According to LAK ΔSCF on r²SCAN geometries, the O atom (of those within 4 Å) whose 1s level changes most at an O vacancy holding one H (charge +1) in amorphous InGaZnO4 of low density (5.24 g/cm³) (remark: not checked against measurements; a learned potential made the glass; without the cell's charged background, about 0.2 eV higher per unit of positive charge; some sites aren't minima in HSE06; some sites include a lasting rearrangement of the glass) has a mean O 1s binding energy of 24 sites minus that of all O atoms in the defect-free film of 0.22 eV, a minimum ΔE_B(O 1s) over 24 sites, referenced to the mean for O in the defect-free film of -0.92 eV, a maximum ΔE_B(O 1s) over 24 sites, referenced to the mean for O in the defect-free film of 1.03 eV, a ΔE_B(O 1s) averaged over the 5 sites with a first coordination shell of 1 Ga and 2 Zn, measured from the mean O value in the film without defects of 0.27 eV and an average O 1s chemical shift for oxygen bonded to 1 In, 1 Ga and 1 Zn (6 sites, relative to the mean oxygen binding energy in the defect-free film) of 0.23 eV. At the DFT-HSE06 level, alpha-Hf (after r2SCAN structural relaxation) shows a ⟨v_F⟩ of 6.36 ×10⁵ m/s. According to RPBE//rev-vdW-DF2, dissociation of adsorbed CH3CH2CH3 into CH3CHCH3* and H* on Si-terminated C54 TiSi2(111) (remark: the reactant is unbound in this method, so this means little) has an activation energy from the adsorbed reactant of 1.83 eV. At the LAK on r²SCAN geometries level, an O atom (bonded to 1 In and 4 Zn; 2.94 Å from the defect) at an O vacancy (charge 0; the missing O was bonded to 2 In and 2 Zn; nearest metals Zn at 1.5 Å, In at 1.9 Å, In at 2.4 Å, Zn at 2.6 Å and Zn at 3.0 Å) in indium zinc oxide (amorphous, 1 In per 3 Zn) (remark: such values missed their lab check; a learned potential made the glass; it may ionize in a larger cell; includes a lasting rearrangement of the glass) shows an electric quadrupole coupling constant C_Q of the O-17 nucleus of 2.07 MHz. According to DD-PBE0 on HSE06 geometries, a defect pair of a Ti substitutional on Si and a N monovacancy in β-Si3N4 (charge 0, spin 1/2, on the N site with 3 Si at a mean 1.73 Å, about Cs symmetry, nucleus: Ti with 4 N at 1.91 to 2.75 Å, part of the defect and with the most spin) (remark: transition-metal guests' couplings missed their lab check; the orbital term is left out, and may be large) has an anisotropic HFCC b(⁴⁷Ti) in A∥ = A_iso + 2b of -9.33 MHz. According to r²SCAN with HSE06 band edges, a Ge substitutional on Si in sinoite (Si2ON2) (at the chemical-potential limit giving the lowest formation energy, Δμ(Ge) = 0 eV, Δμ(Si) = -1.69 eV (elemental references)) (remark: not checked against measurements) has a formation energy in the 0 charge state with the Fermi level at the valence band maximum of 1.35 eV, a formation energy in the -1 charge state with the Fermi level at the valence band maximum of 7.17 eV, a formation energy in the -2 charge state with the Fermi level at the valence band maximum of 11.91 eV and a defect formation energy at mid-gap of 1.35 eV. At the transition-state theory on optB88-vdW//r²SCAN+rVV10 level, the reaction O-H* + HfCpCl3 → O-HfCl3* + CpH (HfCpCl3 = trichloro(cyclopentadienyl)hafnium) on amorphous TiO2 surface with an OH density of 4.1 nm⁻² (1.46 nm² supercell, gas pressure 10 Pa) (remark: r2SCAN+rVV10 missed its lab check on sticking probabilities; one patch of a glass that a learned potential made; with estimated vibrations) shows a log10 of the net rate per site in s⁻¹ at 150 °C, for this reaction in the absence of competing ones of 1.4, a log10 of the net rate per site in s⁻¹ at 250 °C, for this reaction in the absence of competing ones of 3.2, a log10 of the net rate per site in s⁻¹ at 350 °C, for this reaction in the absence of competing ones of 2.6 and a log10 of the net rate per site in s⁻¹ at 450 °C, for this reaction in the absence of competing ones of 1.9. According to LAK on r²SCAN geometries, an O atom (bonded to 2 In, 1 Ga and 1 Zn at 2.03 to 2.18 Å) in In-Ga-Zn oxide (amorphous, 5:1:3 metal atomic ratio) (melt-quench model no. 3, without defects) (remark: such values missed their lab check; a learned potential made the glass) has an electric quadrupole coupling constant C_Q of the O-17 nucleus of -2.26 MHz. According to DFT-r2SCAN, the Ca adatom on Al-terminated I4/mmm Al4Ca(101) (ideal cut, lowest-energy termination) (remark: not checked against measurements; a lower path may exist; this ideal face wouldn't be stable in equilibrium) has an effective attempt frequency ν* (Vineyard) for migration along [010] of 7.0 THz and an imaginary frequency at the top of the migration barrier along [010], given as a positive number of 2.2 THz. At the r²SCAN+rVV10 level, MoOF4 adsorbed on a full inhibitor layer of acetic acid (bound by AcOH → C2H3O2* + ½ H2; 5.6 per nm²) on pristine (100) surface of TiN (1.78 nm² supercell) (remark: its electronic state is in doubt; the adsorbed precursor is ionized, so this holds only at about one per cell) shows a closest F···H contact, F of the molecule to H of an inhibitor of 2.29 Å, a vertical position of the precursor's Mo atom relative to the topmost non-hydrogen atom of the unperturbed layer, positive above of 2.4 Å and a Q_Bader(adsorbate) of -0.72 e. At the r²SCAN+rVV10 level, the etch step (*Si)2(*SiCl)Si• + FNO(g) → (*Si)2(*SiCl)SiF + NO(g) (the dangling bond taking F from FNO) on Si(100)(2×1) with two Cl atoms per dimer (one on each Si) (1.18 nm² surface cell) (remark: its k-points omit Γ, so the gap may be too wide) shows a vacuum-referenced highest occupied eigenvalue of the slab prior to the step of -6.07 eV, a pre-reaction lowest unoccupied energy level of the slab with respect to vacuum of -4.94 eV, an E_HOMO − E_vac of the slab (after the step, any gaseous product desorbed) of -6.27 eV and a lowest unoccupied eigenvalue of the reacted slab, referenced to the vacuum level, with no gas-phase products present of -4.77 eV. According to DFT-PBEsol, rutile TiO2 with 1 Mg for Ti and 1 O vacancy in 8 formula units (lowest arrangement found, (110) film clamped to the lattice of SnO2, space group P1, the ideal rutile cell's axes a ≤ b) (remark: not checked against measurements; for one orientation of the dopants; undoped rutile TiO2 comes out much too soft; includes local shifts around the defects) has an average polar displacement of Ti along a of 0.059 Å, an average Ti polar off-centering along b of 0.047 Å and a mean Ti polar displacement along the c axis of 0.048 Å. According to LC-ωPBE-D3(BJ)/SMD//B3LYP-D4, the aqueous cleavage of the Si-O bond of Si(OSiH3)3-OH (a cluster model of SiO2) by OH⁻ (3 extra explicit H2O, [etchant] = 1 M, associative pathway) (remark: this method missed its lab check) has a ΔG of the reactant complex vs. separated reactants (25 °C) of -18.7 kJ/mol, a ΔG‡(TS1) relative to separated reactants (Si–O formation + 2 H transfers, 25 °C) of 54.6 kJ/mol, a Gibbs free energy of the intermediate (adduct) relative to the separated reactants at 25 °C of 3.9 kJ/mol, a G(TS2) − ΣG(isolated reactants) for Si–O bond breaking with 2 H transfers at 25 °C of 54.5 kJ/mol and a Gibbs free energy change from the separated reactants to the product complex at 25 °C of -20.5 kJ/mol. At the r²SCAN+rVV10 level, the reaction O-AlMe(OiPr)* + NH2 → O-Al(OiPr)(CH2)* + NH3 (hydrogen abstraction by a radical; following O-H* + AlMe2(OiPr) → O-AlMe(OiPr)* + CH4; the grafted Al is bonded to one O and one OH of the surface) on hydroxylated α-cristobalite SiO2(101) (single silanols, 4.9 OH/nm²) (1.63 nm² supercell) (remark: no other adsorption site was searched) shows a zero-point vibrational energy (ZPVE) correction to the adsorption energy prior to reaction of 0.01 eV. At the DFT-r2SCAN level, Sc solute atom at an Ru lattice site, coherent TB on (10-11), in hexagonal Ru in P63/mmc, #194 (remark: not checked against measurements; the reference site may not be converged) shows a segregation energy at the smaller site in the fault plane (negative = bound) of 0.123 eV and an E_seg at the most stable site near the fault, negative for binding of -0.455 eV. According to r²SCAN+rVV10, Y-substituted wurtzite GaN (33.3% cation-site substitution) (ε = -1% (biaxial), (0001) film, Ga32Y16N48 SQS supercell, collective wurtzite-to-wurtzite inversion via the layered-hexagonal geometry) has a half of the polarisation reversal 2P_s along the c-axis of 111.6 μC/cm2, a mean displacement of the anion sublattice relative to the cation sublattice of 1.230 Å and a Z* of an anion averaged over its travel of -2.97 e.